Compound  Symmetry  Case  Functional  Result
Al4NiZn3  P4/mmm  -  DFT-r2SCAN  volume 14 Å³ per atom
AlCGaNY6  #216  -  DFT-HSE06  formation energy -0.8 eV per atom
BrDyS  #59  -  r2SCAN+D3(BJ)  magnetic moment 1.7 μB per atom
PCl3  P63  at 1.5 GPa  PET-MAD-S 1.6+D3(BJ) (machine-learned potential)  volume 26 Å³ per atom
rhombohedral tetraaluminium tricarbide  -  -3% biaxial strain in the (10-10) plane  DD-r2SCANH  theoretical smallest direct gap 2.943 eV
CoFe3Nb2  #166  -  HSE03  magnetic moment 1.8 μB per atom
GeMoPdSi  #31  -  DFT-PBEsol  formation energy -0.3 eV per atom
Br6CsHgIn  #149  -  MS-B86bl  electron effective mass 0.71 electron masses
Ga3In4Sb7  #160  -  PET-OMAD-S (machine-learned potential)  elastic constant C44 20.17 GPa; Poisson's ratio (Hill average) 0.284; Vickers hardness (empirical estimate) 3.383 GPa; longitudinal speed of sound in a polycrystal 3.629 km/s; transverse speed of sound in a polycrystal 1.993 km/s; elastic Debye temperature 208.4 K
lithium nitrate  #155  -  r2SCAN0  theoretical smallest direct gap 6.404 eV
Ca4NAsTe  Cmcm  -  vdW-DF3-opt2  theoretical smallest direct gap 0.994 eV
SiV  #62  on the lattice of TiSi  DFT-HSE06  theoretical band gap 0.0 eV
CaSnTe2  #123  -  RPA@r2SCAN  formation energy -1.1 eV per atom
K3In2Br5  I4/mmm  +2.25% shear strain between [110] and [001]  DFT-r2SCAN  lowest optical phonon at the zone centre (negative if imaginary) 11.99 cm⁻¹
Ga3Hf2Zr  #65  +0.75% biaxial strain in the (001) plane  DFT-r2SCAN  lowest optical phonon at the zone centre (negative if imaginary) 108.9 cm⁻¹
IrMnRhSn  #47  on the lattice of MnCoIrSn  WC  magnetic moment 1.0 μB per atom